DFT results

diamond cubic Si (Fd-3m), Ag on Si's site, net spin 2 μB at charge +1 and 1 μB at charge 0
functional: DFT-r2SCAN
remark: the spin is unsure
mass-weighted atomic displacement between the relaxed +1 and 0 charge states: 0.96 amu^½ Å
max. atomic displacement, +1/0: 0.06 Å

Ti at a Σ = 7 (321)[-111] symmetric tilt boundary in BCC Mo, one solute per 0.93 nm² of GB, occupying the most loosely packed Mo site
functional: DFT-r2SCAN
remark: this method missed its lab check
dopant or impurity segregation energy, bulk Mo substitutional site as zero (negative if trapped): 0.01 eV

3R-molybdenum disulfide (R3m), Cr_{i}
functional: DD-RSH-CAM
remark: a lower state may be missing; a less sure level; less sure for a partly filled d or f shell; this method missed its lab check
(1+/2+) double donor level above the valence band: 0.52 eV
(1+/2+) double donor level below the conduction band: 0.86 eV

sulfur substituted for silicon at the (114)[1-10] symmetrical tilt grain boundary in C11b-structured WSi2, one solute per 0.82 nm² of boundary area
functional: DFT-PBEsol
remark: not checked against measurements
effect of solute on work of separation, per solute atom, Rice-Wang (positive = cohesion-enhancing, negative = embrittling), ground-state solute site on either fracture surface: -1.72 eV

wurtzite aluminum nitride (P63mc), Ni_{Al}, lowest formation energy configuration for each q
functional: DFT-HSE06
remark: not checked against measurements
Ω_rel at q = 0: 1.4 Å3
formation energy sensitivity to equibiaxial tensile strain in the (001) plane for the defect with charge 0, ∂E_form/∂ε: -21 meV/%
∂E_form/∂ε for [100] uniaxial loading with free lateral relaxation, tensile strain positive, charge 0: -8 meV/%

free pair of neutral carbon and thallium atoms, lowest state found, V(r)/(Z_1Z_2e²/4πε_0r)
functional: scalar-relativistic r²SCAN
remark: not checked against measurements; lacks spin-orbit coupling, which matters here
ratio of the interatomic potential to the unscreened nuclear Coulomb repulsion at 0.8 Å: 0.0175
ratio of the interatomic potential to the unscreened nuclear Coulomb repulsion at 0.9 Å: 0.0121
ratio of the interatomic potential to the unscreened nuclear Coulomb repulsion at 1 Å: 0.00835
ratio of the interatomic potential to the unscreened nuclear Coulomb repulsion at 1.1 Å: 0.00574
ratio of the interatomic potential to the unscreened nuclear Coulomb repulsion at 1.2 Å: 0.00386
ratio of the interatomic potential to the unscreened nuclear Coulomb repulsion at 1.3 Å: 0.00251

carbon (C) (Fd-3m), As_{C}, q = +1, defect density 1×10²⁰ cm⁻³, without phonon-carrier scattering
functional: r²SCAN + T-matrix and Boltzmann transport
remark: this method missed its lab check on dopants that give free carriers
average rate of phonon scattering by defects at 4 THz from bond-stiffness changes alone: 0.047 ns⁻¹
average rate of phonon scattering by defects at 6 THz from bond-stiffness changes alone: 0.25 ns⁻¹
average rate of phonon scattering by defects at 8 THz from bond-stiffness changes alone: 0.89 ns⁻¹
average rate of phonon scattering by defects at 12 THz from bond-stiffness changes alone: 6.1 ns⁻¹
average rate of phonon scattering by defects at 16 THz from bond-stiffness changes alone: 43 ns⁻¹
average rate of phonon scattering by defects at 24 THz from bond-stiffness changes alone: 60 ns⁻¹

isolated nickel adatom on TiN(111) with NH groups filling all nitrogen sites of the next growth layer
functional: RPBE
remark: the same calculation in r2SCAN+rVV10 missed its lab check on barriers; an idealized termination
hopping diffusion barrier E_hop along the lowest-barrier direction: 1.076 eV

oxygen vacancy (V_O) in amorphous indium gallium zinc oxide with In:Ga:Zn = 1:3:2, averaged across sites
functional: HSE06 (relaxed in HSE06) + transition-state theory with r²SCAN prefactors
remark: a learned potential made the glass; not checked against measurements; in r2SCAN it would probably ionise first at most sites; a larger cell would probably lower r2SCAN's barrier at some sites
log10(k/s⁻¹) for the lowest-barrier vacancy jump at 100 °C, q = 0: -4.2
log10(k/s⁻¹) for the lowest-barrier vacancy jump at 250 °C, q = 0: 0.9
log10(k/s⁻¹) for the lowest-barrier vacancy jump at 400 °C, q = 0: 3.7

beta-gallium oxide (C2/m), Co_{Ga}, q = +1, S = 1/2, 6-fold coordinated Ga site with a mean O–Ga distance of 2.00 Å, approximate Cs symmetry
functional: PBEsol on HSE06 geometries
spin population summed over all Co atoms: 0.69 electrons
spin population summed over all Ga atoms: 0.00 electrons
spin population summed over all O atoms: 0.31 electrons

aqueous conversion of [Co(C2H4NO2)(H2O)4]⁺ (octahedral, quartet, ligand bound by 1 amine N and 1 carboxyl O) to [Co(C2H4NO2)(H2O)3]⁺ (trigonal bipyramidal, quartet, ligand bound by 1 amine N and 1 carboxyl O), balanced by liquid water; ligand, in any protonation state: glycinate
functional: LC-ωPBE-D3(BJ)/SMD//B3LYP-D4 with no outer waters
remark: not checked against measurements
ΔG⦵ at 25 °C: 11.8 kJ/mol

*SiCl2CH2CHCH2 → *SiClCH2CHCH2 + *Cl on the Ni/Si-terminated NiSi(111) facet
functional: harmonic transition-state theory on r²SCAN+rVV10//rev-vdW-DF2
remark: the same calculation in rev-vdW-DF2 missed its lab check on barriers
log10 of the forward rate coefficient in s⁻¹ at 200 °C: 11.9
log10 of the forward rate coefficient in s⁻¹ at 300 °C: 12.1
log10 of the forward rate coefficient in s⁻¹ at 400 °C: 12.3

8-monolayer-thick WSe2 film with AbA BcB CaC AbA BcB CaC AbA BcB stacking order, site order: bottom to top, uppercase = anion
functional: optB86b-vdW
remark: not checked against measurements
absolute VBM position (referenced to the vacuum above): -5.129 eV
conduction band minimum relative to the top vacuum level: -4.233 eV

gas-phase reaction Ti(NiPr2)(OMe)3 → Ti(NHiPr)(OMe)3 + propene
functional: CCSD(T)//PBE0-D3(BJ)
remark: not checked against measurements
single-step enthalpy barrier at 298 K: 281.0 kJ/mol

Pca2_1 Hf0.5Zr0.5O2 (010) slab in vacuum (2 cation layers), polarization along the c axis, alternating Hf/Zr layers, coverage of 2 H2O per 27 Å² on each surface
functional: r²SCAN+rVV10
remark: not checked against measurements; sensitive to the arrangement of H; the k-mesh can miss a band edge
ionisation potential averaged over the two faces: 7.15 eV
electron affinity E_vac − EC (avg. of both sides): 2.06 eV
calculated electronic band gap (counting any surface states): 5.09 eV

Au3/Co(0001), without surface reaction
functional: RPBE
remark: the same calculation in r2SCAN+rVV10 missed its lab check
energy of the heaped or upright form less the flat-lying form: 0.67 eV

indium gallium zinc oxide (ZnInGaO4) (R3m), Cr_{Ga}
functional: DD-RSH-CAM
nearest-neighbour Cr–O distance, charge state +2: 1.65 Å
Cr dopant offset from the lattice site at q = +2: 0.04 Å
nearest-neighbour Cr–O distance, charge state +1: 1.79 Å
Cr dopant offset from the lattice site at q = +1: 0.02 Å
nearest-neighbour Cr–O distance, charge state 0: 1.92 Å
Cr dopant offset from the lattice site at q = 0: 0.03 Å

the aqueous equilibrium [TiCl2(H2O)4]²⁺ + Cl⁻ ⇌ [TiCl3(H2O)3]⁺ + H2O
functional: LC-ωPBE-D3(BJ)/SMD//B3LYP-D4 with no outer waters
remark: the same calculation in ωB97M-V/SMD missed its lab check; the method's mean absolute error on like measurements is 8.8 log units
log₁₀ K_bind (25 °C): 15.9

decomposition of adsorbed COOH to adsorbed CO and adsorbed OH on Al/Ni-terminated NiAl(110)
functional: RPBE//rev-vdW-DF2
remark: not checked against measurements
energy change of the surface reaction, each species adsorbed on its own: -0.62 eV

the transition state of the gas-phase ligand exchange SiH(CH3)3 + AlCl3 → SiHCl(CH3)2 + Al(CH3)Cl2, singlet path
functional: ωB97X-D3(BJ)
length of the breaking Si–C bond: 2.48 Å
MBO(Si–C) for the breaking bond: 0.40
length of the breaking Al–Cl bond: 2.20 Å
MBO(Al–Cl) for the breaking bond: 0.78
distance between the Si and Cl atoms of the bond being made: 2.50 Å
Mayer bond order of the forming Si-Cl bond: 0.46

c-indium oxide, V_{In}–V_{O} complex, defect charge -1, In site with CN = 6, host d(In–O) = 2.13–2.23 Å
functional: DFT-r2SCAN
remark: such values missed their lab check, which had only other elements
In 3d initial-state CLS (binding-energy scale, perfect-crystal reference) of one atom at a distance of 2.8 Å from the defect centre: -0.05 eV
In 3d initial-state CLS (binding-energy scale, perfect-crystal reference) of one atom at a distance of 3.1 Å from the defect centre: 0.42 eV
In 3d initial-state CLS (binding-energy scale, perfect-crystal reference) of one atom at a distance of 3.2 Å from the defect centre: 0.33 eV
In 3d initial-state CLS (binding-energy scale, perfect-crystal reference) of one atom at a distance of 3.5 Å from the defect centre: -0.61 eV
In 3d initial-state CLS (binding-energy scale, perfect-crystal reference) of one atom at a distance of 3.6 Å from the defect centre: -0.62 eV
In 3d initial-state CLS (binding-energy scale, perfect-crystal reference) of one atom at a distance of 4.0 Å from the defect centre: -0.72 eV

non-crystalline Al2O3 with 7.2 surface OH groups per square nanometer, reaction [C2H5O]* + MoO2Cl2 → Cl* + [C2H5O]MoO2Cl at a full inhibitor layer of ethanol (bound by EtOH + OH* → C2H5O* + H2O; 5.4 per nm²), slab cell with a surface area of 1.11 nm²
functional: rev-vdW-DF2//r²SCAN+rVV10
remark: not checked against measurements; one patch of a glass that a learned potential made; the separated products may be too high; the slab has a lower form
E(separated products) − E(separated reactants): -0.07 eV

metathesis reaction ScBr3 + Zn(C2H5)2 → Sc(C2H5)Br2 + Zn(C2H5)Br in the gas phase
functional: PW6B95-D3(BJ)//ωB97X-D3(BJ)
remark: not checked against measurements
enthalpy change of the reaction at 298 K: 16.7 kJ/mol

the aqueous cleavage of the Mo-O bond of MoO2(OH)-OMoO2OH (a cluster model of MoO3) by F⁻, 3 further explicit waters, etchant at 1 mol/L, a path on which the metal first binds the new group
functional: DLPNO-CCSD(T)/CBS//B3LYP-D4 plus ωB97M-V/SMD solvation
remark: this method missed its lab check; the change with temperature is unreliable; the vibrations don't confirm a saddle; the metal has fewer neighbors than in many solids, so may react far more easily than its film; the metal may hold too few waters; ωB97M-V's barriers on metals are below measured ones; forms with a further bridge, which can be much lower, were left out
log10 of the Eyring rate constant per bond (s⁻¹) at 80 °C and 1 M etchant: 6.5

monoclinic zirconia, V_{O}–H_{i} complex, charge +1, at a 3-fold site of O, C1 symmetry, local vibrational mode: the highest of 2
functional: DFT-r2SCAN
remark: the H fills the vacancy
ω_harm: 1319 1/cm
ω_harm (defect H → D): 947 1/cm

gas-phase dissociative electron attachment e⁻ + B(CH2Ph)Cl2 → BCl2 + CH2Ph⁻
functional: ωB97M-V//ωB97X-D3(BJ)
remark: not checked against measurements
reaction threshold energy from thermochemistry at 0 K: 3.17 eV

bare copper(111), reaction Ru(tmm)(CO)3 → Ru(tmm)(CO)2* + CO* (Ru(tmm)(CO)3 = tricarbonyl(trimethylenemethane)ruthenium) at a full inhibitor layer of methanesulfonic acid (bound by MeSO3H → CH3SO3* + ½ H2; 5.4 per nm²), less one molecule per cell,, 10 Pa gas pressure, 1.48 nm² cell
functional: transition-state theory on optB88-vdW//r²SCAN+rVV10
remark: not checked against measurements; from a constrained structure, not a true saddle; the inhibitors move aside, over an unknown barrier; the reference layer relaxed to a lower form; with estimated vibrations
log k (base 10, k in s⁻¹) for the surface reaction from the adsorbed state at 250 °C: -7.9

the reaction AlCpI* → AlI* + (Cp)* on Al-terminated Al3Ta(110)
functional: rev-vdW-DF2
remark: this method puts whole depositions too far uphill; the surface itself rearranges
energy change of the surface reaction, each species adsorbed on its own: 0.38 eV

Al–I bond scission on Al-terminated Al3Ti(110) (*Al(N(CH3)2)I2 → *Al(N(CH3)2)I + *I)
functional: rev-vdW-DF2
d(Al–I) at the transition state for the bond being cleaved: 3.31 Å
modulus of the imaginary harmonic frequency of the transition structure on a rigid slab: 22 1/cm
Bader charge on the adsorbate in the transition state (net): -1.22 e
zero-point energy correction to the forward activation energy: -0.01 eV

4H-silicon carbide, Mg_{Si}, quasi-cubic Si site, spin moment 2 μB in charge state 0 and 1 μB in charge state -1
functional: r²SCAN + one-dimensional multiphonon theory with HSE06 coupling
remark: from an extrapolated curve; such values missed their lab check badly, and real capture can be far faster
direct MPE hole capture cross section at 300 K (initial charge -1): 2.5e-14 cm²

reaction SiOC(CH3)(CHC(CH3)(O))* → acac* + Si* on Si-terminated NiSi2(111), acac: acetylacetonate
functional: optB88-vdW//rev-vdW-DF2
remark: the same calculation in rev-vdW-DF2 missed its lab check
activation energy from the adsorbed reactant: 1.03 eV

sphalerite-structure Al0.67Sc0.33N:La (8.33 at.% of cations), zero external stress, random alloy modelled by one Al28Sc16La4N48 SQS
functional: r²SCAN+rVV10
ECN(N): 3.6
mean bond length of nitrogen atoms: 1.973 Å